First-principles data

When the (110) surface plane of ordered Hf₀.₂₅Ti₀.₇₅N (#65) (top layer half a plane of HfTi, then 2 N) is calculated with r²SCAN, the specific surface energy is 3.02 J/m2.

We ran r²SCAN on the (100) surface plane of Ag₂HgSiSe₂S₂ (#5) (top layer half a plane of Ag, then Se) and found that its specific surface energy is 0.26 J/m2.

We ran r²SCAN on the (010) surface plane of gunningite (ZnSO₄·H₂O) (top layer 2 O, then 2 H) and found that its specific surface energy is 0.56 J/m2.

We ran r2SCAN+rVV10 on the (001) surface plane of Cu₂HgSnTe₂Se₂ (#5) (top layer half a plane of Hg, then Te) and found that its specific surface energy is 0.48 J/m2.

We ran r²SCAN on the (100) surface plane of CsCl-type LaAg (#221) (top layer half a plane of Ag, then La) and found that its specific surface energy is 1.02 J/m2.

When the (011) surface plane of orthorhombic Y₂Mo₃O₁₂ (#60) (top layer O (out of 3 O), then O, MoO, O, O, O, 2 O (out of 3 O) and O) is calculated with r²SCAN, the specific surface energy is 0.59 J/m2.

When the (011) surface of V8O15 (P-1) (ending in O over O and 2 O) is calculated with r²SCAN, the specific surface energy is 1.08 J/m2.

When the (201) surface plane of Ni₂FeO₂(BO₃) (#55) (top layer half a plane of Ni, then 5 O) is calculated with r2SCAN+U, the specific surface energy is 1.16 J/m2.

When the (100) surface plane of YPtGa (#62) (top layer Y, then Ga) is calculated with r²SCAN, the specific surface energy is 1.45 J/m2.

We ran r2SCAN+rVV10 on the (110) surface plane of zinc-blende MgSe (#216) (top layer MgSe, then MgSe) and found that its specific surface energy is 0.64 J/m2.

When the (103) surface of V2O5 (Pnma) (ending in 2 O (out of VO2) over O (out of VO2), O, O, V, V, VO (out of VO2), V (out of VO2) and 2 O) is calculated with r2SCAN+rVV10, the specific surface energy is 0.44 J/m2.

We ran r²SCAN on the (100) surface plane of Heusler Pd₂ZrIn (top layer half a plane of Pd, then ZrIn) and found that its specific surface energy is 1.78 J/m2.